| Crystal | Symmetry | System | Functional | Remark | Substitution energy [eV] |
|---|---|---|---|---|---|
| CaGe2O5 | Pbam | Cd substituting for Ca, 1 in 4 | HSE | - | 4.62 |
| Ag2PO4 | Fddd | As substituting for P, 1 in 6 | HSE | - | 3.96 |
| SnSi5C6 | P-4m2 | antimony substituting for tin, 1 in 4 | PBEsol+D3(BJ) | doubtful: it includes the strain energy of another functional's geometry | 1.44 |
| chalcopyrite silver selenogallate | - | copper substituting for silver, 1 in 10 | mBEEF | doubtful: it includes the strain energy of another functional's geometry | 0.10 |
| AlB2-type scandium diboride | P6/mmm | tin substituting for scandium, 1 in 8 | MACE-MPA-0 (machine-learned potential) | - | 4.22 |
| AgSe2O5 | P-1 | cadmium substituting for silver, 1 in 4 | HSE06+D3(BJ) | - | -3.38 |
| W4Ni3 | P1 | niobium substituting for tungsten (site 2 of 4), 1 in 16 | r²SCAN | - | -0.28 |
| YPdGe2 | C2/m | platinum substituting for palladium, 1 in 8 | r2SCAN+rVV10 | doubtful: it includes the strain energy of another functional's geometry | -0.54 |
| Ti3Ni4 | R-3 | bismuth substituting for titanium, 1 in 12 | r²SCAN | doubtful: the cells may differ in a second way, such as a distortion that only some of them made, so their differences needn't come from the stated change | 1.36 |
| GaAl5 | P-3m1 | lead substituting for gallium, 1 in 4 | PBEsol+D3(BJ) | doubtful: it includes the strain energy of another functional's geometry | 1.28 |
| Sc5Ga3 | C2/m | Lu substituting for Sc (site 3 of 4), 1 in 20 | r²SCAN | - | 0.04 |
| HfP2S6 | Fdd2 | germanium substituting for phosphorus, 1 in 8 | HSE | doubtful: it includes the strain energy of another functional's geometry | 1.71 |
| alpha-divanadium pentoxide | Pmmn | iron substituting for vanadium, 1 in 8 | r²SCAN | doubtful | 5.55 |
| MgNbPd6 | P4/mmm | titanium substituting for niobium, 1 in 4 | GGA-PBEsol | - | -0.55 |
| Si8C5Ge3 | Cm | phosphorus substituting for germanium (site 1 of 3), 1 in 6 | r²SCAN | - | -0.77 |
| MgGaAlO4 | Cm | Zn substituting for Al (6-fold site), 1 in 8 | WC | doubtful: it includes the strain energy of another functional's geometry | 5.72 |
| Mg2YPd | Cmcm | copper substituting for palladium, 1 in 6 | r²SCAN | - | 1.45 |
| Ba2Mg3Zn | R-3m | copper substituting for magnesium, 1 in 12 | r²SCAN | - | 0.50 |
| Ti5GeSi2 | Fmmm | arsenic substituting for silicon, 1 in 8 | PET-OMat-S (machine-learned potential) | - | -0.37 |
| RhIr2Te6 | C2/m | antimony substituting for iridium, 1 in 12 | SevenNet-0 (machine-learned potential) | - | 0.93 |
| 3R delafossite YCuO2 | - | indium substituting for copper, 1 in 13 | r²SCAN | - | 0.51 |
| YSc2CBi | P2/m | antimony substituting for bismuth, 1 in 6 | vdW-DF3-opt1 | doubtful: it includes the strain energy of another functional's geometry | -0.49 |
| La2Cd2PSbO2 | P4mm | N substituting for O, 1 in 8 | r2SCAN+D3(BJ)-ATM | - | 4.27 |
| Zr4N | Pm-3m | carbon substituting for nitrogen, 1 in 8 | SevenNet-0 (machine-learned potential) | - | 2.14 |